## MgCd₂Zn₃O₆ (Pm, No. 6)
PBE results
mean bond length at the Mg site for 6-fold coordination: 2.235 Å
mean bond length at the Cd site for 6-fold coordination: 2.341 Å

## MgCd₃Zn₂O₆ (Cm, No. 8)
PBEsol results
mean bond length at the Mg site for 6-fold coordination: 2.207 Å
mean bond length at the Cd site for 6-fold coordination: 2.317 Å

## clinopyroxene MgGeO3 (C2/c)
PBEsol results
mean bond length at the Mg site for 6-fold coordination: 2.096 Å

## Mg3Cd2ZnO6 (C2/m)
PBE results
mean bond length at the Mg site for 6-fold coordination: 2.164 Å
mean bond length at the Cd site for 6-fold coordination: 2.333 Å